Calculated properties

[PET-OMAD-S (machine-learned potential)] trigonal Ru₃AsP (space group P3̄m1), 2 + 2 superlattice: cell volume per atom = 14.2 Å³ per atom
[PBEsol] monoclinic BaSr₂CaIr₄ (space group Pm), 2 + 2 superlattice: cell volume per atom = 27.0 Å³ per atom
[SG4] tetragonal BaSr₂SnO (space group P4/mmm): cell volume per atom = 28.3 Å³ per atom
[rev-vdW-DF2] trigonal Mo₂C (space group P3̄m1): cell volume per atom = 12.5 Å³ per atom